Crystal; Theory; Shortest N-Ni distance (adsorbate N, surface Ni) [angstrom]; N–H bond length in the adsorbate [angstrom]; d_N–N of the adsorbed species [angstrom]
NH2NH* on Ni(111); rev-vdW-DF2; 1.93; 1.03; 1.46